Computed values

ScCoGa [C2/m] was studied in r²SCAN, where its total magnetic moment per atom equals 0.00 Bohr magnetons per atom.

K$_{4}$BaU$_{3}$O$_{12}$ [Im-3m] was studied in r²SCAN, where its U 5f orbital occupancy per atom equals 2.5, its U 5f-band center vs. VBM (occupied states) equals -1.83 eV, its O 2p orbital occupancy per atom equals 4.7 and its O 2p-band center vs. VBM (occupied states) equals -2.04 eV.

Within r²SCAN, Rb2ScInO4 [P-3m1] is found to have an effective mass of electrons of 0.51 m₀.

Rb$_{4}$PmAc$_{3}$O$_{8}$ [R-3m] was studied in r²SCAN, where its in-plane (ab) electron effective mass equals 0.44 m₀ and its effective electron mass in the c direction equals 0.47 m₀.